First-principles data

At the HSE03 level, a two-dimensional structure of AgP2VSe6 in C2 (2 layers) (remark: doubtful: this k-mesh is coarse for a metal) shows an electron affinity (EA) of 4.55 eV. At the PBEsol0 level, Hf substituting for Ti in half-Heusler TiPtSn in F-43m (1 in 8) shows a calculated largest spacing between adjacent energy levels near the Fermi level of 2.037 eV and a calculated energy gap between occupied and unoccupied states of 2.037 eV.